With RPBE//rev-vdW-DF2, we obtain for BO* dissociation to B* and O* on the Mo(111) surface an activation barrier relative to the adsorbed reactant of 0.87 eV.
Calculations on the surface reaction RuO2_ads → RuO_ads + O_ads on Ru(0001) with 5.9 × 10¹⁴ cm⁻² of preadsorbed N (simulation cell of 1.02 nm² in the surface plane) with optB88-vdW//rev-vdW-DF2 (remark: the same calculation in rev-vdW-DF2 missed its lab check on clean surfaces' barriers) yield an activation barrier relative to the adsorbed reactant of 0.45 eV, a reverse barrier height, Eb,rev, from products at infinite separation on the surface of 0.86 eV and a ΔETS relative to the clean surface (gas-phase reference for both) of 1.22 eV.
Calculations on the transfer of a 1,3-cyclohexadiene ligand from adsorbed RhO(chd) to the Rh(111) surface to leave adsorbed RhO (chd: 1,3-cyclohexadiene) with rev-vdW-DF2 (remark: this method missed its lab check; DFT didn't follow the whole path) yield an activation barrier relative to the adsorbed reactant of 0.83 eV.
Calculations on the reaction Ir(EtCp)(CO)2* → Ir(EtCp)(CO)* + CO* on Ir(111) with rev-vdW-DF2 (remark: this method missed its lab check) yield an activation barrier relative to the adsorbed reactant of 0.19 eV and a transition-state level on the energy profile, with the gas-phase reactant as zero of -3.44 eV.